Calculations on Ag₂HgZnCl₄ (I4̄2m, #121) with derived from G0W0 from HSE06 yield a ΔE_g (G₀W₀ − HSE06) of 1.46 eV.
With derived from G0W0 from HSE06, we obtain for Mg3CdTe4 (P-43m) a ΔE_g (G₀W₀ − HSE06) of 0.73 eV.
Calculations on Pt8ReO4(PO4)(SO4)6 (P-4) (start: HSE06) with derived from G0W0 from HSE06 yield a ΔE_g (G₀W₀ − HSE06) of 1.27 eV.
With derived from G0W0 from HSE06, we obtain for KGa₃Te₈Cl₁₂ (R32, #155) (start: HSE06) a ΔE_g (G₀W₀ − HSE06) of 0.92 eV.
With derived from G0W0 from HSE06, we obtain for Ag4Hg3Sn2Se9 (P1) a ΔE_g (G₀W₀ − HSE06) of 0.26 eV.
With derived from G0W0 from HSE06, we obtain for CaPb(BO₃)₂ (R3̄, #148) a ΔE_g (G₀W₀ − HSE06) of 1.18 eV.
Calculations on B₃NO₆ (P1, #1) with derived from G0W0 from HSE06 yield a ΔE_g (G₀W₀ − HSE06) of 3.00 eV.
With derived from G0W0 from HSE06, we obtain for ordered Hg₀.₅Zn₀.₅F₂ (C2/c, #15) a ΔE_g (G₀W₀ − HSE06) of 1.79 eV.
Calculations on HgCd₂O₃ (R3̄m, #166) with derived from G0W0 from HSE06 yield a ΔE_g (G₀W₀ − HSE06) of 0.41 eV.
With derived from G0W0 from HSE06, we obtain for Cs8MoAs14S4 (C2) (start: HSE06) a ΔE_g (G₀W₀ − HSE06) of 0.86 eV.
Calculations on CdTe₂ (Pa3̄, #205) with derived from G0W0 from HSE06 yield a ΔE_g (G₀W₀ − HSE06) of 0.17 eV.
Calculations on CsK₄BaMg₈Ga₈(NO)F₄₈·2H₂O (P1, #1) with derived from G0W0 from HSE06 yield a ΔE_g (G₀W₀ − HSE06) of 3.98 eV.
Calculations on TlAgF4 (P21/c) with derived from G0W0 from HSE06 yield a ΔE_g (G₀W₀ − HSE06) of 1.48 eV.
Calculations on Zr₂PNO₅F₆ (I4₁md, #109) (start: HSE06) with derived from G0W0 from HSE06 yield a ΔE_g (G₀W₀ − HSE06) of 3.54 eV.
Calculations on Cs₂HgSnO₄ (I4̄, #82) with derived from G0W0 from HSE06 yield a ΔE_g (G₀W₀ − HSE06) of 0.94 eV.
With derived from G0W0 from HSE06, we obtain for AgMg2Ga2NOF12 (Cm) a ΔE_g (G₀W₀ − HSE06) of 3.30 eV.
With derived from G0W0 from HSE06, we obtain for Pt₈CrO₄(SO₄)₇ (P4̄, #81) (start: HSE06) a ΔE_g (G₀W₀ − HSE06) of 0.76 eV.
With derived from G0W0 from HSE06, we obtain for RbTlBiF₆ (P2₁/c, #14) (start: HSE06) a ΔE_g (G₀W₀ − HSE06) of 2.36 eV.
Calculations on Ag₂MnCO₂F₆ (P1̄, #2) (start: HSE06) with derived from spin-polarised G0W0 from HSE06 yield a ΔE_g (G₀W₀ − HSE06) of 2.64 eV.
With derived from G0W0 from HSE06, we obtain for KGa₂Te₆Cl₉ (P1, #1) (start: HSE06) a ΔE_g (G₀W₀ − HSE06) of 0.85 eV.
Calculations on CaCdO2 (P4/mmm) with derived from G0W0 from HSE06 yield a ΔE_g (G₀W₀ − HSE06) of 0.65 eV.
With derived from G0W0 from HSE06, we obtain for Na₃Cd₄VS₈ (P4̄, #81) (start: HSE06) a ΔE_g (G₀W₀ − HSE06) of 0.55 eV.